Q: What does PBE0@PBE give for ordered Sn0.5Si0.5O2 in No. 65?
A: The calculated energy gap is 5.15 eV.